Calculated properties

Within ωB97M-V/SMD//B3LYP-D4, the aqueous-phase hydrolysis of the Ge-O linkage by water in the Ge(OH)2F-OGe(OH)3 cluster representing GeO2 (neat H₂O, associative path, 3 added explicit H₂O) (remark: this method missed its lab check; the change with temperature is unreliable) is found to have a Gibbs energy barrier at 80 °C (largest rise from the reactants or any minimum reached first) of 30.2 kJ/mol, a log10 of the Eyring rate per bond in s⁻¹ (80 °C, in pure water) of 8.4, a Gibbs energy barrier at 160 °C (largest rise from the reactants or any minimum reached first) of 46.0 kJ/mol and a log10 of the Eyring rate per bond in s⁻¹ (160 °C, in pure water) of 7.4.
Within ωB97M-V/SMD//B3LYP-D4, the aqueous cleavage of the Si-O bond of Si(OH)2-O in the ring Si(OH)2O(Si(OH)2O)2 (a cluster model of strained SiO2) by water (helped by H3PO4) (3 further explicit waters, etchant at 1 mol/L, associative path) (remark: this method missed its lab check; the change with temperature is unreliable) is found to have a Gibbs energy barrier at 80 °C (largest rise from the reactants or any minimum reached first) of 86.5 kJ/mol, a log10 of the Eyring rate per bond in s⁻¹ (80 °C, 1 mol/L of etchant) of 0.1, a Gibbs energy barrier at 160 °C (largest rise from the reactants or any minimum reached first) of 107.4 kJ/mol and a log10 of the Eyring rate per bond in s⁻¹ (160 °C, 1 mol/L of etchant) of 0.0.
Within ωB97M-V/SMD//B3LYP-D4, B-O bond cleavage in B(OH)2-OSi(OH)3 (a borosilicate glass cluster model) by H3PO4 with H3O⁺ in aqueous solution (microsolvated by 3 additional H2O, c(preassociated etchant) = 1 mol/L, associative path) (remark: this method missed its lab check; the change with temperature is unreliable) is found to have a Gibbs energy barrier at 80 °C (largest rise from the reactants or any minimum reached first) of 66.6 kJ/mol, a log10 of the Eyring rate per bond in s⁻¹ (80 °C, 1 mol/L of preassociated etchant) of 3.0, a Gibbs energy barrier at 160 °C (largest rise from the reactants or any minimum reached first) of 83.4 kJ/mol and a log10 of the Eyring rate per bond in s⁻¹ (160 °C, 1 mol/L of preassociated etchant) of 2.9.
the aqueous cleavage of the Si-N bond of Si(OH)2-NH in the ring Si(OH)2NH(SiH2NH)3 (a cluster model of silicon nitride) by F⁻ (3 additional explicit water molecules, 1 M etchant, associative mechanism) was studied in ωB97M-V/SMD//B3LYP-D4 (remark: this method missed its lab check; the change with temperature is unreliable; ωB97M-V's Si-N barriers are far below those from measured etch rates), where its Gibbs energy barrier at 80 °C (largest rise from the reactants or any minimum reached first) equals 88.4 kJ/mol and its log10 of the Eyring rate per bond in s⁻¹ (80 °C, 1 mol/L of etchant) equals -0.2.